Task: estimate the HSEsol result for CaCoAuSi2 (I-4m2).
Answer: magnetic moment 0.37 μB per atom

Q: What does PBEsol give for Nb5RuSiGe (Pmm2) (m/n superlattice, m = 1, n = 1)?
A: The DOS within ~0.4 eV of E_F is 0.530 states/eV per atom, the polycrystalline shear modulus in the Voigt-Reuss-Hill approximation is 108.6 GPa, the Young's modulus (Voigt–Reuss–Hill average) is 277.9 GPa, the frequency of the highest optical mode at Γ in the computed cell is 311.3 1/cm, the isotropic Poisson ratio (VRH) is 0.280 and the v_L (polycrystal) is 6.361 km/s.

Task: estimate the MS1 result for FePtNiCu (I-4m2).
Answer: DOS within ~0.4 eV of E_F 0.474 states/eV per atom, spin polarization ratio near the Fermi energy -38.64 % and largest local magnetic moment (spin contribution) 3.161 μB

Task: estimate the r2SCAN result for LuScMn2Ru2Si2Ge2 (P2) (m/n superlattice, m = 2, n = 2).
Answer: heat of formation -0.68 eV per atom

Q: What does LDA give for HfCuGa (P63/mmc)?
A: The heat of formation is -0.42 eV per atom.

Q: What does AM05 give for Sn3Ge3S2Se2Te2 (Pmm2) (m/n superlattice, m = 1, n = 1) (remark: doubtful: it includes the strain energy of another functional's geometry)?
A: The heat of formation is -0.21 eV per atom.

Task: estimate the SG4 result for IrRhSi2 (Pmn2_1) (m/n superlattice, m = 2, n = 2).
Answer: heat of formation -0.85 eV per atom

Q: What does r2SCAN give for ordered Ta0.5Nb0.5Pd (Pmma) (m/n superlattice, m = 1, n = 1)?
A: The heat of formation is -0.34 eV per atom.